Simulation summary

Crystal, Symmetry, System, Functional, Remark, Result, expt.
Mg3V2O8 (0001), R-3m, 4.6 Å slab, HSE06, -, theoretical electronic band gap 1.56 eV, "bulk Mg3V2O8 (Cmce): optical gap = 3.85 eV (fundamental absorption boundary, optical absorption)"
ordered CdSiSb1.5As0.5, C2, -, r2SCAN, -, bulk modulus 55 GPa, -
RbCaCl3 (101), P4/mbm, 6.5 Å slab, TASK, doubtful, theoretical electronic band gap 6.31 eV, -
ordered Mg0.5Cd0.5O (010), Pmmn, 9.0 Å slab, r2SCAN, -, electron affinity (EA) 3.26 eV, -